Calculated properties

- reduced-density amorphous InGaZnO$_4$ (ρ = 4.75 g cm⁻³), 12 O atoms (those within 4 Å of the defect) at an O vacancy holding one H (charge -1; as H on metal; the missing O was bonded to 1 In, 2 Ga and 1 Zn; nearest metals Ga at 1.9 Å, Ga at 2.2 Å, In at 2.3 Å, Ga at 2.9 Å and Zn at 3.0 Å): r²SCAN (remark: not checked against measurements; a learned potential made the glass; metals trap two of the electrons, and in HSE06 such forms are almost never as stable as charge +1; without the cell's charged background, about 0.2 eV higher per unit of positive charge) initial-state contribution to the mean oxygen 1s binding-energy shift from the same atoms in the absence of the defect -0.16 eV
- amorphous In-Ga-Zn oxide (In:Ga:Zn = 2:1:3), 13 O atoms (those within 4 Å of the defect) at an O vacancy holding one H (charge +1; as H on metal; the missing O was bonded to 2 In and 2 Zn; nearest metals In at 1.9 Å, Zn at 1.9 Å, In at 2.4 Å, Zn at 2.4 Å and Zn at 3.7 Å): r²SCAN (remark: not checked against measurements; a learned potential made the glass; without the cell's charged background, about 0.2 eV higher per unit of positive charge) initial-state contribution to the mean oxygen 1s binding-energy shift from the same atoms in the absence of the defect -0.03 eV
- amorphous In-Ga-Zn oxide (In:Ga:Zn = 4:2:3), 10 non-hydroxyl O atoms (those within 4 Å of the defect) at interstitial H (charge -1; as a hydroxyl; nearest metals Zn at 2.4 Å, In at 2.6 Å, In at 2.6 Å, In at 3.0 Å and In at 3.0 Å): r²SCAN (remark: not checked against measurements; a learned potential made the glass; it may ionize in a larger cell; metals trap two of the electrons, and in HSE06 such forms are almost never as stable as charge +1; includes a lasting rearrangement of the glass; without the cell's charged background, about 0.2 eV higher per unit of positive charge) initial-state contribution to the mean oxygen 1s binding-energy shift from the same atoms in the absence of the defect -0.17 eV
- amorphous ternary oxide containing gallium and zinc in a mole ratio of 5 to 1, 13 O atoms (those within 4 Å of the defect) at an O vacancy (charge +2; the missing O was bonded to 2 Ga and 1 Zn; nearest metals Ga at 2.0 Å, Zn at 2.4 Å, Ga at 2.9 Å, Ga at 3.0 Å and Ga at 3.1 Å): r²SCAN (remark: not checked against measurements; a learned potential made the glass; includes a lasting rearrangement of the glass; without the cell's charged background, about 0.2 eV higher per unit of positive charge) initial-state contribution to the mean oxygen 1s binding-energy shift from the same atoms in the absence of the defect 0.19 eV
- amorphous indium gallium zinc oxide with an atomic ratio of In:Ga:Zn = 10:1:1, 10 non-hydroxyl O atoms (those within 4 Å of the defect) at interstitial H (charge -1; as a hydroxyl; nearest metals Ga at 2.4 Å, In at 2.4 Å, Zn at 2.6 Å, In at 2.8 Å and In at 3.1 Å): r²SCAN (remark: not checked against measurements; a learned potential made the glass; metals trap two of the electrons, and in HSE06 such forms are almost never as stable as charge +1; includes a lasting rearrangement of the glass; without the cell's charged background, about 0.2 eV higher per unit of positive charge) initial-state contribution to the mean oxygen 1s binding-energy shift from the same atoms in the absence of the defect -0.02 eV
- amorphous In-Ga-Zn oxide (In:Ga:Zn = 5:1:6), 11 non-hydroxyl O atoms (those within 4 Å of the defect) at interstitial H (charge +1; as a hydroxyl; nearest metals Zn at 2.6 Å, Zn at 2.6 Å, In at 2.6 Å, Zn at 2.8 Å and Zn at 2.8 Å): r²SCAN (remark: not checked against measurements; a learned potential made the glass; includes a lasting rearrangement of the glass; without the cell's charged background, about 0.2 eV higher per unit of positive charge) initial-state contribution to the mean oxygen 1s binding-energy shift from the same atoms in the absence of the defect 0.04 eV
- amorphous indium gallium zinc oxide with an atomic ratio of In:Ga:Zn = 5:1:3, 11 O atoms (those within 4 Å of the defect) at interstitial H (charge -1; as H on metal; nearest metals Zn at 1.7 Å, Ga at 1.7 Å, Zn at 2.8 Å, Zn at 2.9 Å and Ga at 3.1 Å): r²SCAN (remark: not checked against measurements; a learned potential made the glass; usually not the lowest form at this charge; includes a lasting rearrangement of the glass; without the cell's charged background, about 0.2 eV higher per unit of positive charge) initial-state contribution to the mean oxygen 1s binding-energy shift from the same atoms in the absence of the defect -0.13 eV
- amorphous indium gallium zinc oxide with an atomic ratio of In:Ga:Zn = 2:1:1, 10 non-hydroxyl O atoms (those within 4 Å of the defect) at interstitial H (charge +1; as a hydroxyl; nearest metals Zn at 2.5 Å, In at 2.7 Å, In at 2.8 Å, In at 3.2 Å and In at 3.2 Å): r²SCAN (remark: not checked against measurements; a learned potential made the glass; without the cell's charged background, about 0.2 eV higher per unit of positive charge) initial-state contribution to the mean oxygen 1s binding-energy shift from the same atoms in the absence of the defect 0.09 eV
- amorphous indium gallium zinc oxide with an atomic ratio of In:Ga:Zn = 4:1:1, 12 non-hydroxyl O atoms (those within 4 Å of the defect) at interstitial H (charge -1; as a hydroxyl; nearest metals Zn at 2.5 Å, In at 2.8 Å, In at 2.8 Å, Ga at 3.0 Å and Ga at 3.1 Å): r²SCAN (remark: not checked against measurements; a learned potential made the glass; it may ionize in a larger cell; metals trap two of the electrons, and in HSE06 such forms are almost never as stable as charge +1; without the cell's charged background, about 0.2 eV higher per unit of positive charge) initial-state contribution to the mean oxygen 1s binding-energy shift from the same atoms in the absence of the defect 0.01 eV
- amorphous indium gallium zinc oxide with an atomic ratio of In:Ga:Zn = 1:3:6, 13 O atoms (those within 4 Å of the defect) at an O vacancy holding one H (charge +1; as H on metal; the missing O was bonded to 2 Ga and 1 Zn; nearest metals Ga at 1.8 Å, Zn at 2.3 Å, Ga at 2.3 Å, Zn at 3.1 Å and Ga at 3.1 Å): r²SCAN (remark: not checked against measurements; a learned potential made the glass; without the cell's charged background, about 0.2 eV higher per unit of positive charge) initial-state contribution to the mean oxygen 1s binding-energy shift from the same atoms in the absence of the defect 0.12 eV
- SiO$_2$ film on the Si(110) substrate in model 2, model's 72 O atoms bonded to two Si in the amorphous SiO2 in a stack: PBEsol on HSE06 geometries (remark: atoms' shifts narrowly missed their lab check; one small model of the interface) mean initial-state O 1s BE shift vs. the mean line inside the a-SiO$_2$ 0.00 eV, lowest value of the initial-state O 1s core-level shift (CLS) with the mean line inside the a-SiO$_2$ layer taken as zero -0.39 eV, max. initial-state O 1s BE shift (vs. mean BE inside the a-SiO$_2$) 0.33 eV
- a-Al$_2$O$_3$ on a-In$_3$GaZn$_2$O$_8$, model's 2 O atoms bonded to two Zn and one Ga in the amorphous In3GaZn2O8 in a stack: PBEsol on HSE06 geometries (remark: atoms' shifts narrowly missed their lab check; one small model of the interface) mean initial-state O 1s BE shift vs. the mean line inside the a-In$_3$GaZn$_2$O$_8$ 0.13 eV, lowest value of the initial-state O 1s core-level shift (CLS) with the mean line inside the a-In$_3$GaZn$_2$O$_8$ layer taken as zero 0.09 eV, max. initial-state O 1s BE shift (vs. mean BE inside the a-In$_3$GaZn$_2$O$_8$) 0.16 eV
- amorphous indium gallium zinc oxide with an atomic ratio of In:Ga:Zn = 1:1:2, 11 non-hydroxyl O atoms (those within 4 Å of the defect) at interstitial H (charge -1; as a hydroxyl; nearest metals Ga at 2.4 Å, In at 2.6 Å, Zn at 2.9 Å, Ga at 3.1 Å and Ga at 3.3 Å): r²SCAN (remark: not checked against measurements; a learned potential made the glass; metals trap two of the electrons, and in HSE06 such forms are almost never as stable as charge +1; includes a lasting rearrangement of the glass; without the cell's charged background, about 0.2 eV higher per unit of positive charge) initial-state contribution to the mean oxygen 1s binding-energy shift from the same atoms in the absence of the defect -0.07 eV
- In$_2$O$_3$ (amorphous), 14 O atoms (those within 4 Å of the defect) at an O vacancy (charge +2; the missing O was bonded to 3 In; nearest metals In at 2.5 Å, In at 2.7 Å, In at 2.8 Å, In at 2.9 Å and In at 3.6 Å): r²SCAN (remark: not checked against measurements; a learned potential made the glass; without the cell's charged background, about 0.2 eV higher per unit of positive charge) initial-state contribution to the mean oxygen 1s binding-energy shift from the same atoms in the absence of the defect 0.17 eV
- HfO$_2$ on (001) silicon, model's 2 O atoms bonded to two Hf in the amorphous HfO2 in a stack: PBEsol on HSE06 geometries (remark: atoms' shifts narrowly missed their lab check; one small model of the interface) mean initial-state O 1s BE shift vs. the mean line inside the a-HfO$_2$ -0.53 eV, lowest value of the initial-state O 1s core-level shift (CLS) with the mean line inside the a-HfO$_2$ layer taken as zero -0.84 eV, max. initial-state O 1s BE shift (vs. mean BE inside the a-HfO$_2$) -0.21 eV
- amorphous indium gallium zinc oxide with an atomic ratio of In:Ga:Zn = 3:2:1, 10 non-hydroxyl O atoms (those within 4 Å of the defect) at interstitial H (charge -1; as a hydroxyl; nearest metals In at 2.6 Å, In at 2.7 Å, In at 2.9 Å, In at 2.9 Å and Ga at 3.2 Å): r²SCAN (remark: not checked against measurements; a learned potential made the glass; it may ionize in a larger cell; metals trap two of the electrons, and in HSE06 such forms are almost never as stable as charge +1; without the cell's charged background, about 0.2 eV higher per unit of positive charge) initial-state contribution to the mean oxygen 1s binding-energy shift from the same atoms in the absence of the defect -0.07 eV
- Al-doped HfO$_2$/SiO$_2$/Si(001), model's 25 O atoms bonded to two Si in the amorphous SiO2 on the channel's upper face in a stack: PBEsol on HSE06 geometries (remark: atoms' shifts narrowly missed their lab check; one small model of the interface) initial-state ⟨ΔBE⟩ of O 1s vs. the interior average of the amorphous SiO$_2$ on top of the channel 0.07 eV, min. ΔE$_B$(O 1s) (initial state, relative to mean E$_B$ inside amorphous SiO$_2$ on the channel top surface) -0.34 eV, upper end of the range of initial-state oxygen 1s XPS shifts from the mean peak position inside the amorphous SiO$_2$ covering the channel's top face 0.73 eV
- amorphous indium gallium zinc oxide with an atomic ratio of In:Ga:Zn = 2:2:1, 12 O atoms (those within 4 Å of the defect) at interstitial H (charge -1; as H on metal; nearest metals In at 1.9 Å, In at 2.0 Å, Ga at 2.6 Å, Ga at 3.1 Å and In at 3.1 Å): r²SCAN (remark: not checked against measurements; a learned potential made the glass; usually not the lowest form at this charge; without the cell's charged background, about 0.2 eV higher per unit of positive charge) initial-state contribution to the mean oxygen 1s binding-energy shift from the same atoms in the absence of the defect -0.11 eV
- amorphous ternary oxide containing indium and gallium in a mole ratio of 3 to 1, 13 O atoms (those within 4 Å of the defect) at an O vacancy (charge 0; the missing O was bonded to 4 In; nearest metals In at 1.9 Å, In at 2.1 Å, In at 2.3 Å, In at 3.0 Å and Ga at 3.2 Å): r²SCAN (remark: not checked against measurements; a learned potential made the glass; it may ionize in a larger cell) initial-state contribution to the mean oxygen 1s binding-energy shift from the same atoms in the absence of the defect -0.02 eV
- amorphous ternary oxide containing indium and gallium in a mole ratio of 2 to 1, 13 O atoms (those within 4 Å of the defect) at an O vacancy (charge 0; the missing O was bonded to 1 In and 2 Ga; nearest metals Ga at 2.0 Å, In at 2.1 Å, Ga at 2.3 Å, In at 2.4 Å and In at 3.2 Å): r²SCAN (remark: not checked against measurements; a learned potential made the glass) initial-state contribution to the mean oxygen 1s binding-energy shift from the same atoms in the absence of the defect 0.12 eV
- amorphous SiO$_2$ with an amorphous HfO$_2$ overlayer (model #2), model's 53 O atoms bonded to three Hf in the amorphous HfO2 in a stack: PBEsol on HSE06 geometries (remark: atoms' shifts narrowly missed their lab check; one small model of the interface) mean initial-state O 1s BE shift vs. the mean line inside the a-HfO$_2$ -0.11 eV, lowest value of the initial-state O 1s core-level shift (CLS) with the mean line inside the a-HfO$_2$ layer taken as zero -0.71 eV, max. initial-state O 1s BE shift (vs. mean BE inside the a-HfO$_2$) 0.77 eV
- amorphous In-Zn oxide (In:Zn = 1:3), 12 O atoms (those within 4 Å of the defect) at an O vacancy (charge 0; the missing O was bonded to 1 In and 3 Zn; nearest metals Zn at 1.7 Å, Zn at 1.8 Å, In at 2.0 Å, Zn at 2.4 Å and In at 3.3 Å): r²SCAN (remark: not checked against measurements; a learned potential made the glass) initial-state contribution to the mean oxygen 1s binding-energy shift from the same atoms in the absence of the defect 0.05 eV
- amorphous indium gallium zinc oxide with an atomic ratio of In:Ga:Zn = 1:2:1, 13 non-hydroxyl O atoms (those within 4 Å of the defect) at interstitial H (charge +1; as a hydroxyl; nearest metals Ga at 2.5 Å, In at 2.7 Å, Zn at 2.7 Å, In at 2.9 Å and Ga at 2.9 Å): r²SCAN (remark: not checked against measurements; a learned potential made the glass; without the cell's charged background, about 0.2 eV higher per unit of positive charge) initial-state contribution to the mean oxygen 1s binding-energy shift from the same atoms in the absence of the defect 0.02 eV
- amorphous indium gallium zinc oxide with an atomic ratio of In:Ga:Zn = 1:3:2, 12 O atoms (those within 4 Å of the defect) at an O vacancy (charge 0; the missing O was bonded to 2 In and 1 Ga; nearest metals In at 1.6 Å, Ga at 1.9 Å, In at 2.0 Å, Ga at 3.2 Å and Ga at 3.2 Å): r²SCAN (remark: not checked against measurements; a learned potential made the glass) initial-state contribution to the mean oxygen 1s binding-energy shift from the same atoms in the absence of the defect 0.13 eV
- amorphous HfO$_2$ sandwiched between TaN(001) electrodes with 4.8 additional O atoms/nm², model's 6 O atoms bonded to two Ta and one Hf in the amorphous HfO2 in a stack: PBEsol on r²SCAN geometries (remark: atoms' shifts narrowly missed their lab check; one small model of the interface; the stack has a lower, rebuilt form; the shift's zero is unsure by a few tenths of an eV) O 1s ΔBE (initial state, mean) vs. the a-HfO$_2$ average at 3–5.5 Å from the metal 0.15 eV, lowest initial-state O 1s chemical shift referenced to the mean peak position in amorphous HfO$_2$ between 3 and 5.5 Å from the metal -0.05 eV, maximum initial-state contribution to the O 1s binding-energy shift, measured from the mean line 3 to 5.5 Å into the amorphous HfO$_2$ from the metal 0.28 eV
- a-Al$_2$O$_3$ on a-InGa$_3$Zn$_2$O$_8$, model's 4 O atoms bonded to one Al, one Ga and one Zn in the amorphous InGa3Zn2O8 in a stack: PBEsol on HSE06 geometries (remark: atoms' shifts narrowly missed their lab check; one small model of the interface) mean initial-state O 1s BE shift vs. the mean line inside the a-InGa$_3$Zn$_2$O$_8$ -0.45 eV, lowest value of the initial-state O 1s core-level shift (CLS) with the mean line inside the a-InGa$_3$Zn$_2$O$_8$ layer taken as zero -0.71 eV, max. initial-state O 1s BE shift (vs. mean BE inside the a-InGa$_3$Zn$_2$O$_8$) -0.19 eV
- ZrO2/SiO2 on Si(001), model's 3 O atoms bonded to one Si and one Zr in the amorphous ZrO2 in a stack: PBEsol on HSE06 geometries (remark: atoms' shifts narrowly missed their lab check; one small model of the interface; includes this model's interface dipole) initial-state ⟨ΔBE⟩ of O 1s vs. the interior average of the amorphous SiO$_2$ on top of the channel -0.53 eV, min. ΔE$_B$(O 1s) (initial state, relative to mean E$_B$ inside amorphous SiO$_2$ on the channel top surface) -1.05 eV, upper end of the range of initial-state oxygen 1s XPS shifts from the mean peak position inside the amorphous SiO$_2$ covering the channel's top face -0.09 eV
- amorphous Ta$_2$O$_5$ sandwiched between TiN(001) electrodes with 5.2 additional O atoms/nm², model's 22 O atoms bonded to three Ta in the amorphous Ta2O5 in a stack: PBEsol on r²SCAN geometries (remark: atoms' shifts narrowly missed their lab check; one small model of the interface; the shift's zero is unsure by a few tenths of an eV) O 1s ΔBE (initial state, mean) vs. the a-Ta$_2$O$_5$ average at 3–5.5 Å from the metal 0.07 eV, lowest initial-state O 1s chemical shift referenced to the mean peak position in amorphous Ta$_2$O$_5$ between 3 and 5.5 Å from the metal -0.31 eV, maximum initial-state contribution to the O 1s binding-energy shift, measured from the mean line 3 to 5.5 Å into the amorphous Ta$_2$O$_5$ from the metal 0.34 eV
- amorphous In-Zn oxide (In:Zn = 5:1), 11 O atoms (those within 4 Å of the defect) at an O vacancy (charge +2; the missing O was bonded to 2 In and 1 Zn; nearest metals In at 1.9 Å, Zn at 2.0 Å, In at 2.2 Å, In at 3.0 Å and In at 3.2 Å): r²SCAN (remark: not checked against measurements; a learned potential made the glass; the structure isn't a minimum in HSE06; without the cell's charged background, about 0.2 eV higher per unit of positive charge) initial-state contribution to the mean oxygen 1s binding-energy shift from the same atoms in the absence of the defect 0.13 eV
- amorphous SiO2 on β-Ga2O3(010), model's 63 O atoms bonded to two Si in the amorphous SiO2 in a stack: PBEsol on HSE06 geometries (remark: atoms' shifts narrowly missed their lab check; one small model of the interface; includes this model's interface dipole) mean initial-state O 1s binding-energy shift (relative to the mean line inside the β-Ga2O3) -0.45 eV, lowest initial-state O 1s binding-energy shift (relative to the mean line inside the β-Ga2O3) -0.94 eV, highest initial-state O 1s binding-energy shift (relative to the mean line inside the β-Ga2O3) 0.73 eV
- amorphous ternary oxide containing indium and zinc in a mole ratio of 1 to 5, 11 O atoms (those within 4 Å of the defect) at an O vacancy holding one H (charge +1; as H on metal; the missing O was bonded to 3 In; nearest metals In at 2.1 Å, In at 2.2 Å, In at 2.9 Å, In at 3.5 Å and Zn at 3.6 Å): r²SCAN (remark: not checked against measurements; a learned potential made the glass; without the cell's charged background, about 0.2 eV higher per unit of positive charge) initial-state contribution to the mean oxygen 1s binding-energy shift from the same atoms in the absence of the defect 0.12 eV
- amorphous ternary oxide containing gallium and zinc in a mole ratio of 1 to 1, 11 O atoms (those within 4 Å of the defect) at an O vacancy (charge 0; the missing O was bonded to 2 Ga and 2 Zn; nearest metals Zn at 1.7 Å, Ga at 1.8 Å, Ga at 1.8 Å, Zn at 2.6 Å and Zn at 3.1 Å): r²SCAN (remark: not checked against measurements; a learned potential made the glass) initial-state contribution to the mean oxygen 1s binding-energy shift from the same atoms in the absence of the defect 0.04 eV